Calculated properties

1. MoRh2Al(110) (space group P4/mmm), film 4.0 angstroms in thickness: r²SCAN+D3(BJ)+SOC specific surface energy 2.92 J/m2
2. Ti2Co2Cu (space group P4/mbm), (101) surface, 10.5 Å film: PET-OMat-S (machine-learned potential) specific surface energy 1.94 J/m2